{"compound": "the first transition state in the aqueous cleavage of the Ga-O bond of Ga(OH)2(H2O)-OGa(OH)2(H2O) (a cluster model of Ga2O3) by HF", "system": "3 further explicit waters, etchant at 1 mol/L, a path on which the metal first binds the new group; at this point: Ga-F forms", "method": "ωB97M-V/SMD//B3LYP-D4", "WBI of the forming Ga–F bond": 0.14}